Calculated properties

compound & symmetry & theory & mean spacing of the layers [Å] \\
\hline
Bi$_2$Sb$_2$STe$_5$ & P2/m & HSE06+D3 & 10.18 \\
ZrSn$_2$PtSe$_8$ & C2 & r2SCAN+rVV10 & 6.127 \\
NbSe$_2$Br$_2$ & C2/m & HSE06+D3 & 6.774 \\
PtNb2Se6 & C2/m & r2SCAN+D3(BJ) & 6.183 \\